Simulation summary

At the r2SCAN meta-GGA level, Cs3Fe2S4 (P2/m) shows a formation enthalpy of -1.11 eV atom⁻¹.